Calculated properties

When P [Cmce] (black-phosphorus-type structure, axes a < c < b, in tension along [100], other stresses relaxed) is calculated with r2SCAN+rVV10, the gap between the layers (at 0% tensile strain) is 3.223 Å, the gap between the layers (at 1% tensile strain) is 3.214 Å, the gap between the layers (at 2.5% tensile strain) is 3.195 Å, the gap between the layers (at 5% tensile strain) is 3.156 Å, the gap between the layers (at 7.5% tensile strain) is 3.105 Å and the gap between the layers (at 10% tensile strain) is 3.050 Å.